First-principles data

Formula, System, Functional, Remark, Result
the gas-phase reaction Ca(triaz)2 → Ca(triaz) + triaz, "triaz: 1,3-diisopropyltriazenido", a collision-limit estimate on ωB97M-V//PBE0-D3(BJ), not checked against measurements, upper bound on log10(k∞/s⁻¹) at 200 °C -27.4; upper bound on log10(k∞/s⁻¹) at 300 °C -19.0; upper bound on log10(k∞/s⁻¹) at 400 °C -13.1
RhO(Me-amd)/Rh(111), "Me-amd: N,N'-dimethylacetamidinate", rev-vdW-DF2, -, net Bader charge of the adsorbate -0.75 e; change in work function due to adsorption of one adsorbate per 1.01 nm² -1.28 eV; highest adsorbate normal-mode frequency (harmonic approximation) 3024 cm^-1
aqueous oxidation of the Si-H bond of Si(SiH3)2F-H (a cluster model of silicon) by H2O2 with HF, "3 extra explicit H2O, preassociated etchant at 1 mol/L, concerted oxidation", ωB97M-V/SMD//B3LYP-D4, this method missed its lab check, "free energy of activation ΔG_act (25 °C, max. rise from reactants or any prior minimum) 103.2 kJ mol⁻¹; log10 of the Eyring rate constant per bond (s⁻¹) at 25 °C and 1 M preassociated etchant -5.3"
TiN(111) capped with a complete NH layer in place of the next N layer, "tetrakis(dimethylamido)hafnium adsorbed, 0.93 nm² supercell, gas pressure 10 Pa", transition-state theory on rev-vdW-DF2//r2SCAN+rVV10, not checked against measurements, "common logarithm of the fraction of sites occupied by the intact molecule at equilibrium at 250 °C, disregarding reactions -9.1"
surface reaction CH3C(CH)NC(CH3)(O)NC(CH2)CH2_ads → CH3C(CH)NC(CH3)NC(CH2)CH2_ads + O_ads on single-crystal Cu(111), -, optB88-vdW//rev-vdW-DF2, not checked against measurements, reaction energy with each species adsorbed separately -0.70 eV
gaseous TaCl4(OMe), name: tetrachloro(methoxo)tantalum, ωB97M-V//ωB97X-D3(BJ), -, weight of Cl-centered 3p orbitals in the vertical-ionization hole orbital 99 %; rms radius of the hole orbital for vertical ionization 2.0 Å
free-standing 2H-MoSe2 monolayer with Pt at the Mo site, -, dielectric-dependent range-separated hybrid r2SCAN, a charge is only barely stable, stable charge state at midgap Fermi level 0.00 e; maximum stable defect charge q_max 1 e; smallest stable q (signed) -2 e
m-O2Zr, "Te_O, O site type: 3 × Zr at mean 2.09 Å, spin polarization 1 μB at q = +1 and 0 μB at q = 0", HSE06, it has rearranged away from the named sites; one charge is never the lowest (negative U), mass-weighted atomic displacement between the relaxed +1 and 0 charge states 3.49 amu^½ Å; ΔR_max between charge states +1 and 0 0.22 Å
antiparallel bilayer of GaSe sliding from AbbA BaaB to AbbA CbbC stacking, "stacking written from the bottom layer up, anion sites capitalized", optB86b-vdW, not checked against measurements, lattice constant (fixed at the monolayer value) 3.773 Å
"silicon dangling bond backed by one germanium, one oxygen and one silicon atom near the interface of HfO2/SiO2 on Si0.75Ge0.25(001) strained to the silicon lattice", "0.6 Å into the Si0.75Ge0.25 from interface 1, the upper (001) face of Si0.75Ge0.25 against SiO2, total charge 0, reaction: Si-H + H′2 → Si-H′ + HH′", r2SCAN+rVV10 + transition-state theory with a kT/h prefactor, "one path at one site in one model; more than one step, with one saddle converged; the same calculation in HSE06 missed its lab check", log10 of the forward rate constant (s⁻¹) from the ZPE-corrected barrier at 125 °C -9.3; log10 of the forward rate constant (s⁻¹) from the ZPE-corrected barrier at 400 °C 0.0; decadic logarithm of the ZPVE-corrected rate constant of the reverse reaction in s⁻¹ at 125 °C -14.1; decadic logarithm of the ZPVE-corrected rate constant of the reverse reaction in s⁻¹ at 400 °C -2.9
"indium zinc oxide (amorphous, 1 In per 5 Zn)", "Zn atom (bonded to 4 O; 3.99 Å from the defect) (the lower in coupling of 2 such) at interstitial H (charge -1; as H on metal; nearest metals Zn at 1.6 Å, Zn at 1.7 Å, Zn at 2.7 Å, Zn at 2.7 Å and Zn at 2.8 Å)", r2SCAN, such values missed their lab check; a learned potential made the glass; usually not the lowest form at this charge, ⁶⁷Zn quadrupole coupling constant (C_Q) 20.2 MHz; quadrupole asymmetry parameter η 0.52
pristine (001) facet of m-HfO2, "surface Hf atom (bonded to 4 O, and to C of the adsorbate; 0.8 Å below the adsorbate-free surface's top heavy atom) beside reacted AlMe3 (split into C2H6Al (on Hf and O) and CH3 (on Hf)), 0.95 nm⁻² coverage", r2SCAN ΔSCF on r2SCAN+rVV10 geometries, "its lab check passed, but had no case like this; the surface is metastable, as it has a lower form; its calibration, in a metal, may not carry over; other products may be lower; less sure for a transition metal in a compound", "Hf 4f7/2 core-level binding energy (CLBE, from the surface's pre-adsorption vacuum level, aligned to one measured peak) 21.75 eV"
BMe3 adsorbed on α-cristobalite SiO2(101) with 2.4 OSiMe3 and 2.4 OH per nm², molecularly adsorbed at 0.61 per nm², RPBE-D3//r2SCAN+rVV10, not checked against measurements; one of several forms of this termination, Ead (negative values indicate attraction to the surface) -0.43 eV
"Bi/GaSe monolayer with one upper-face Se monovacancy (one Bi atom, no substrate)", at the energy maximum along the penetration reaction coordinate, r2SCAN+rVV10, -, E_def of the sheet 5.05 eV
"atomic Cl adsorbed on Si(100)-(2×1), with one H on each dimer atom", coverage 0.85 per nm², ωB97M-V//r2SCAN+rVV10, not checked against measurements; a bond of the surface opens, Ead (negative values indicate attraction to the surface) -1.90 eV; binding energy relative to ½ Cl2 (negative = more stable than ½ Cl2) -0.65 eV
amorphous In-Ga-Zn oxide (In:Ga:Zn = 1:3:2), "O atom (bonded to 1 In and 2 Ga; 3.95 Å from the defect) at interstitial H (charge -1; as H on metal; nearest metals Zn at 1.7 Å, Zn at 1.7 Å, Zn at 2.4 Å, Zn at 3.1 Å and In at 3.1 Å)", r2SCAN, such values missed their lab check; a learned potential made the glass; usually not the lowest form at this charge, ¹⁷O quadrupole coupling C_Q (eQV_zz/h) 5.10 MHz; quadrupole asymmetry parameter η 0.59